{"compound": "NO adsorbed on Mo(111)", "method": "rev-vdW-DF2", "remark": "this method missed its lab check on binding energies", "harmonic free energy of adsorption at 10 Pa (200 °C) [eV]": -2.31, "harmonic free energy of adsorption at 10 Pa (300 °C) [eV]": -2.05, "harmonic free energy of adsorption at 10 Pa (400 °C) [eV]": -1.80}
{"compound": "Al(CH3)3 adsorbate on Al3Ti(110), Al-terminated", "method": "r2SCAN+rVV10//rev-vdW-DF2", "remark": "the same calculation in rev-vdW-DF2 missed its lab check on binding energies; some starts fell apart, so it may be short-lived", "harmonic free energy of adsorption at 10 Pa (200 °C) [eV]": 0.27, "harmonic free energy of adsorption at 10 Pa (300 °C) [eV]": 0.55, "harmonic free energy of adsorption at 10 Pa (400 °C) [eV]": 0.83}